Computed values

Within DFT-r2SCAN, a neutral Sb-on-Bi antisite in kyawthuite (BiSbO4) (C2/c) (36-atom cell) is found to have a mean outward shift of the defect site's first shell of neighbours of -0.023 Å and a largest shift of a host atom of 0.101 Å.
Within revPBE, the (10-10) facet of hcp Pd (P6_3/mmc) (18.8 Å film) is found to have a density of states within about 0.2 eV of the Fermi level of 2.195 states/eV per atom.